When Ir₂ThSi₂ in P4/nmm (biaxially strained by -1.5% in the (001) plane) is calculated with r2SCAN meta-GGA, the ε_zz (z normal to the (001) plane) is 1.504 %. When tetragonal WO₃ in P4/ncc (biaxially strained by +1.2% in the (001) plane) is calculated with r2SCAN meta-GGA, the ε_zz (z normal to the (001) plane) is -0.455 %. We ran DFT (PBEsol) on K2TaNbO6 in P4/mmm (+1% biaxial strain in the (001) plane) and found that its ε_zz (z normal to the (001) plane) is -0.343 %. When ordered HfGe₀.₅Si₀.₅Te in P4̄m2 (biaxially strained by +3% in the (001) plane) is calculated with DFT (PBEsol), the ε_zz (z normal to the (001) plane) is -8.170 %. We ran DFT (PBEsol) on ordered TiTa₀.₅Nb₀.₅Ru₂ in P4/mmm (biaxially strained by +2.4% in the (001) plane) and found that its ε_zz (z normal to the (001) plane) is -3.084 %. We ran DFT (PBE) on PtCo₅Ti₄ in P4/mmm (biaxially strained by +2% in the (001) plane) and found that its ε_zz (z normal to the (001) plane) is -1.643 %. When TaAlPb₂O₆ in P4/mmm (biaxially strained by +0.5% in the (001) plane) is calculated with DFT (PBE), the ε_zz (z normal to the (001) plane) is -0.411 %. When Ni₂HfCaC₂ in P4̄m2 (biaxially strained by -1% in the (001) plane) is calculated with DFT-LDA, the ε_zz (z normal to the (001) plane) is 0.577 %. We ran DFT (PBE) on Sr2TiNbO6 in P4/mmm (-3% biaxial strain in the (001) plane) and found that its ε_zz (z normal to the (001) plane) is 1.811 %. We ran DFT (PBEsol) on Ga₅In₂N₇ in I4̄m2 (biaxially strained by +0.8% in the (001) plane) and found that its ε_zz (z normal to the (001) plane) is -0.918 %. We ran DFT (PBE) on HfZr3O8 in P-4m2 (+1.6% biaxial strain in the (001) plane) and found that its ε_zz (z normal to the (001) plane) is -0.584 %. We ran rev-vdW-DF2 on CoSbO₃ in P4mm (biaxially strained by -0.8% in the (001) plane) and found that its ε_zz (z normal to the (001) plane) is 0.675 %. We ran DFT (PBEsol) on CdCO in I2₁2₁2₁ (biaxially strained by +3% in the (001) plane) and found that its ε_zz (z normal to the (001) plane) is -2.474 %. When Nb₃Zr₃C₂N₄ in P4mm (biaxially strained by -1.5% in the (001) plane) is calculated with DFT (PBE), the ε_zz (z normal to the (001) plane) is 0.534 %. When V₄TiSi₃ in I4/mcm (biaxially strained by +1.2% in the (001) plane) is calculated with r2SCAN meta-GGA, the ε_zz (z normal to the (001) plane) is -0.728 %. When TiTaW2Mo4 in P4/mmm (+1.5% biaxial strain in the (001) plane) is calculated with DFT (PBEsol), the ε_zz (z normal to the (001) plane) is -1.028 %. We ran DFT (PBEsol) on RuZrSr₂O₆ in I4/m (biaxially strained by -1% in the (001) plane) and found that its ε_zz (z normal to the (001) plane) is 0.595 %. We ran DFT (PBEsol) on ordered Si₀.₂₅Ge₀.₇₅ in P4̄m2 (biaxially strained by +2.4% in the (001) plane) and found that its ε_zz (z normal to the (001) plane) is -1.946 %. When ordered NaTa₀.₅Nb₀.₅O₃ in P4/mmm (biaxially strained by -2% in the (001) plane) is calculated with DFT (PBE), the ε_zz (z normal to the (001) plane) is 0.707 %. When rutile-type VF₂ (biaxially strained by -1% in the (001) plane) is calculated with DFT (PBE), the ε_zz (z normal to the (001) plane) is 0.831 %. When SnPb₃STe₃ in P4/mmm (biaxially strained by +0.5% in the (001) plane) is calculated with DFT (PBEsol), the ε_zz (z normal to the (001) plane) is -0.045 %. We ran DFT (PBEsol) on TiLi₂SiO₅ in P4/nmm (biaxially strained by -0.75% in the (001) plane) and found that its ε_zz (z normal to the (001) plane) is 1.049 %. We ran DFT (PBEsol) on PbLi₂GeS₄ in I4̄ (biaxially strained by -3% in the (001) plane) and found that its ε_zz (z normal to the (001) plane) is 3.823 %. We ran DFT (PBEsol) on PbFCl-type YOCl (biaxially strained by +1.5% in the (001) plane) and found that its ε_zz (z normal to the (001) plane) is -1.899 %.